1. trigonal Sn2GeSe6 in P-31m, ultrathin sheet, 1 layer: PBE+D3(BJ) mean distance to the closest neighbouring atom 2.619 Å, vertical distance between the top and bottom atoms 3.137 Å, unit-cell parameter a 6.498 Å
2. PbO in P4/nmm, sheet, 4 layers: rVV10 mean distance to the closest neighbouring atom 2.362 Å, vertical distance between the top and bottom atoms 17.51 Å, average spacing between adjacent layers 5.035 Å
3. hexagonal AuAg3 in P63/mmc, (0001) surface, 11.8 Å film: DFT-PBEsol mean distance to the closest neighbouring atom 2.860 Å, slab thickness between the outermost nuclei 9.391 Å, min. internuclear distance 2.857 Å
4. tetragonal SrCu2Sb2 in P4/nmm, (100) surface, 9.2 Å film: DFT-PBE mean distance to the closest neighbouring atom 2.756 Å, slab thickness between the outermost nuclei 7.283 Å, min. internuclear distance 2.584 Å
5. RbInTe2, (101)-oriented film, about 8 Å thick, with Au for the outermost Rb: DFT-PBEsol mean distance to the closest neighbouring atom 2.765 Å, vertical distance between the top and bottom atoms 7.938 Å, distance from a substituted site to the nearest host atom in the film 2.617 Å
6. paracostibite (cobalt sulfoantimonide), (001) surface, 17.3 Å film: DFT-PBEsol mean distance to the closest neighbouring atom 2.273 Å, slab thickness between the outermost nuclei 15.48 Å, min. internuclear distance 2.048 Å
7. monoclinic WMoS3Se in Pm, ultrathin sheet, 3 layers: PBE+D3(BJ) mean distance to the closest neighbouring atom 2.424 Å, vertical distance between the top and bottom atoms 15.63 Å, average spacing between adjacent layers 6.164 Å
8. tetragonal PtNiSi2 in P4mm, (110) surface, 6.9 Å film: DFT-PBEsol mean distance to the closest neighbouring atom 2.350 Å, slab thickness between the outermost nuclei 4.726 Å, min. internuclear distance 2.300 Å
9. orthorhombic SnSi2CGe2 in Imm2, (100) surface, 7.2 Å film: DFT-PBEsol mean distance to the closest neighbouring atom 2.178 Å, slab thickness between the outermost nuclei 6.377 Å, min. internuclear distance 1.823 Å
10. beta-tungsten monoboride, (001) surface, 9.3 Å film: DFT-PBE mean distance to the closest neighbouring atom 2.066 Å, slab thickness between the outermost nuclei 7.732 Å, min. internuclear distance 1.818 Å
11. HfZrN2 in P4/mmm, (110) surface, 4.6 Å film: DFT-PBE mean distance to the closest neighbouring atom 2.219 Å, slab thickness between the outermost nuclei 2.379 Å, min. internuclear distance 2.181 Å
12. orthorhombic Ga3PAs2 in Imm2, (100) surface, 3.9 Å film: DFT-PBEsol mean distance to the closest neighbouring atom 2.336 Å, slab thickness between the outermost nuclei 2.575 Å, min. internuclear distance 2.287 Å
13. M'-type yttrium orthotantalate, (010) surface, 5.4 Å film: DFT-PBEsol mean distance to the closest neighbouring atom 1.942 Å, slab thickness between the outermost nuclei 4.522 Å, min. internuclear distance 1.838 Å
14. testibiopalladite (PdSbTe), (001) surface, 10.0 Å film: DFT-PBE mean distance to the closest neighbouring atom 2.685 Å, slab thickness between the outermost nuclei 8.188 Å, min. internuclear distance 2.650 Å
15. orthorhombic Hg2ZnTeS2 in Imm2, (100) surface, 8.6 Å film: DFT-r2SCAN mean distance to the closest neighbouring atom 2.409 Å, slab thickness between the outermost nuclei 7.136 Å, min. internuclear distance 2.261 Å
16. metallic silver, (0001)-oriented film, about 7 Å thick, with Au for the outermost Ag: DFT-PBEsol mean distance to the closest neighbouring atom 2.852 Å, vertical distance between the top and bottom atoms 4.722 Å, distance from a substituted site to the nearest host atom in the film 2.878 Å